DFT results

| crystal | space group | case | theory | remark | result |
|---|---|---|---|---|---|
| fluorinated wurtzite ZnO(10-10) (F coverage 11.9 nm⁻²) | - | surface O atom (bonded to 4 Zn; 1.7 Å below the adsorbate-free surface's top heavy atom) beside reacted hexafluoroacetylacetone (enol) (split into C5HF6O2 (on Zn) and H (on O)), 0.75 nm⁻² coverage | PBEsol ΔSCF on r2SCAN+rVV10 geometries | its lab check passed, but had no case like this; the surface is metastable, as it has a lower form; other products may be lower | O 1s core ionization energy (relative to the vacuum level of the surface with no adsorbate, calibrated using one experimental peak) 537.00 eV; ΔBE(O 1s) vs. the substrate peak -0.19 eV |
| amorphous Al2O3 surface with OH at an areal density of 7.2 nm⁻² | - | Cl atom (in Cl3Ti; bonded to Ti; one of 3 alike) of the adsorbed product of the step O-H* + TiCl4 → O-TiCl3* + HCl, 0.90 nm⁻² coverage | r2SCAN on r2SCAN+rVV10 geometries | one small patch, and a learned potential made the glass; the surface is metastable, as it has a lower form; the product may have lower forms | Bader charge on Cl in the ground state -0.59 e; final-state partial charge on Cl from Bader analysis, including the charge of the core hole 0.09 e; gain in QTAIM electron population of the adsorbate due to the core hole (exaggerates the charge transfer) 0.14; range (max − min) of Cl 2p3/2 shifts over like atoms in the initial-state approximation 0.15 eV |
| the reaction Ti(CH3)2Cp2* + H* → Ti(CH3)2(Cp)* + CpH* on Si-terminated C49-TiSi2(021) (axes a < c < b) | - | - | optB88-vdW//rev-vdW-DF2 | this method puts whole depositions too far uphill | ΔE_rxn (species adsorbed separately) 0.03 eV |
| rhombohedral NbLiO3 | #161 | vanadium replacing Li, Δμ_i = 0 for all elements, relative to the elemental phases | rev-vdW-DF2 with HSE06 band edges | not checked against measurements | formation energy with the Fermi level at midgap -2.01 eV; most stable charge state with the Fermi level at midgap 4 e |
| [Au(C2O4)2]- (solvent: water) | - | square planar, singlet, ligand bound by 4 carboxyl O; ligand, in any protonation state: oxalate | B3LYP-D4/C-PCM with no outer waters | - | length of the bond between Au and the carboxyl O of the ligand 2.008 angstrom |
| the reaction CH2NH2* → CH2* + NH2* on Al/Ru-terminated RuAl(110) | - | - | harmonic transition-state theory on optB88-vdW//rev-vdW-DF2 | the same calculation in rev-vdW-DF2 missed its lab check on barriers; further bonds break past the saddle | log10 of the forward rate constant in s⁻¹ at 200 °C 4.6; log10 of the forward rate constant in s⁻¹ at 300 °C 6.1; log10 of the forward rate constant in s⁻¹ at 400 °C 7.2; log10 of the reverse reaction rate per site in s⁻¹ at unit coverages and 300 °C 3.0 |
| the gas-phase ion-pair formation e⁻ + CoCp(NMe3) → Co(NMe3)⁺ + Cp⁻ + e⁻ | - | - | r2SCAN-D4//ωB97X-D3(BJ) | not checked against measurements; an electronic state is unsure | thermodynamic energy threshold E_thr at 0 K 7.72 eV |
| BF3 on clean Pt(111) | - | molecular adsorption, coverage 0.94 nm⁻² | rev-vdW-DF2 | the same calculation in r2SCAN+rVV10 missed its lab check | ΔE_ads (negative means binding) -0.21 eV |